First-principles data

the gas-phase dissociation WCl5(py) → WCl4(py) + Cl, py: pyridine by ωB97M-V//ωB97X-D3(BJ) (remark: not checked against measurements) -> D_0 2.63 eV
reaction La(OAc)3(g) → La(OAc)2(g) + OAc(g) by B2GP-PLYP-D3(BJ)//ωB97X-D3(BJ) (remark: not checked against measurements) -> D_0 6.02 eV
gas-phase dissociation MnCp(CO)2(CNMe) → MnCp(CO)(CNMe) + CO, CNMe: methyl isocyanide by B2GP-PLYP-D3(BJ)//ωB97X-D3(BJ) (remark: not checked against measurements; the double hybrid and the other functionals disagree; a ground state's spin is unsure; spin-contaminated) -> D_0 3.59 eV
gas-phase dissociation ScCl2(NHtBu) → ScCl(NHtBu) + Cl by PBE0-D3(BJ)//ωB97X-D3(BJ) (remark: not checked against measurements) -> D_0 5.29 eV
gas-phase dissociation NbF4(NHtBu) → NbF4 + NHtBu by PBE0-D3(BJ)//ωB97X-D3(BJ) (remark: not checked against measurements) -> D_0 3.23 eV
the gas-phase dissociation Y(NEtMe)2(OH) → Y(NEtMe)2 + OH by ωB97M-V//ωB97X-D3(BJ) (remark: not checked against measurements) -> D_0 5.49 eV